Calculated properties

Formula  System  Theory  Remark  Result
t-ZrO₂ (101) slab in vacuum (P42/nmc, 5 cation layers)  indexed on a 3.6 × 3.6 × 5.2 Å cell, with 4 × (O added as a peroxide) on each face per 45 Å² cell  one-shot HSE06 on r2SCAN+rVV10 orbitals and geometries  this method missed its lab check; the k-mesh can miss a band edge  ionisation energy (from the bulk band edge, face with the higher vacuum level) 8.75 eV; ionisation energy (from the bulk band edge, face with the lower vacuum level) 8.60 eV
a free-standing (011) film of 8 cation layers cut from polar orthorhombic (Pca21) HfO2  polar axis c, with 5 H2O taken up on each face per 37 Å² cell  r2SCAN+rVV10  the same calculation in HSE06 missed its lab check; some molecules are loosely bound and turn easily; sensitive to the arrangement of H; the k-mesh can miss a band edge  ionisation energy (from the bulk band edge, polarization's positive face) 5.01 eV; ionisation energy (from the bulk band edge, polarization's negative face) 7.51 eV
a free-standing (210) film of 16 cation layers cut from rock salt (Fm-3m) MgO  2×1 cell, with 2 HF taken up on each face per 39 Å² cell  one-shot HSE06 on r2SCAN+rVV10 orbitals and geometries  not checked against measurements; sensitive to the arrangement of H; the k-mesh can miss a band edge  ionisation energy (mean of both faces) 7.19 eV; electron affinity (mean of both faces) 1.38 eV; calculated band gap (counting any surface states) 5.81 eV
free-standing (110) film of 10 cation layers cut from zinc blende (F-43m) AlN  indexed on a 4.4 × 4.4 × 4.4 Å cell, 2×2 cell, with 3 H2O taken up on each face per 54 Å² cell  r2SCAN+rVV10  not checked against measurements; sensitive to the arrangement of H; the k-mesh can miss a band edge  ionisation energy (mean of both faces) 5.35 eV; electron affinity (mean of both faces) 2.36 eV; calculated band gap (counting any surface states) 2.99 eV
freestanding (001)-oriented monoclinic Hf₀.₅Zr₀.₅O₂ (P21/c) thin film with a thickness of 6 cation layers  Hf and Zr in alternate planes, with 1 × (O replaced by NH) on each face per 27 Å² cell  r2SCAN+rVV10  the same calculation in HSE06 missed its lab check; sensitive to the arrangement of H; the k-mesh can miss a band edge  ionisation energy (from the bulk band edge, face with the higher vacuum level) 6.75 eV; ionisation energy (from the bulk band edge, face with the lower vacuum level) 6.62 eV
a free-standing (110) film of 4 cation layers cut from rutile (P42/mnm) SnO2  at -2% biaxial strain, bare  r2SCAN+rVV10  the same calculation in HSE06 missed its lab check; the k-mesh can miss a band edge  ionisation energy (from the bulk band edge, mean of both faces) 8.66 eV
freestanding (101)-oriented rutile GeO₂ (P42/mnm) film 4 cation layers thick  bare  r2SCAN+rVV10  the same calculation in HSE06 missed its lab check; the k-mesh can miss a band edge  ionisation energy (from the bulk band edge, mean of both faces) 7.76 eV
unsupported ultrathin film of alpha-phase Ga₂O₃ (corundum, R3̄c) consisting of 6 cation layers parallel to (0001)  indexed on a 5.0 × 5.0 × 13.4 Å cell, bare  r2SCAN+rVV10  the same calculation in HSE06 missed its lab check; the k-mesh can miss a band edge  ionisation energy (from the bulk band edge, mean of both faces) 7.24 eV
Pca2_1 ZrO₂ (001) slab in vacuum (6 cation layers)  polar axis c, 1×2 cell, with 2 × (OH⁻ added on the positive face and H⁺ added on the negative face), doped with 1 Ge for Zr per 53 Å² cell, dopants in the outermost cation layer at the polarization's positive face  one-shot HSE06 on r2SCAN+rVV10 orbitals and geometries  not checked against measurements; sensitive to the arrangement of H; the k-mesh can miss a band edge  ionisation energy (polarization's positive face) 7.50 eV; ionisation energy (polarization's negative face) 6.68 eV; electron affinity (polarization's positive face) 2.20 eV; electron affinity (polarization's negative face) 1.38 eV; calculated band gap (counting any surface states) 5.30 eV
a free-standing (101) film of 6 cation layers cut from tetragonal (P42/nmc) HfO2  indexed on a 3.6 × 3.6 × 5.2 Å cell, 1×2 cell, bare, doped with 2 Y for Hf and 1 O vacancy per 89 Å² cell, dopants in the second cation layer  one-shot HSE06 on r2SCAN+rVV10 orbitals and geometries  not checked against measurements; the doped film is only metastable; the k-mesh can miss a band edge  ionisation energy (face near the dopants) 7.63 eV; ionisation energy (far face) 8.00 eV; electron affinity (face near the dopants) 1.63 eV; electron affinity (far face) 2.00 eV; calculated band gap (counting any surface states) 6.00 eV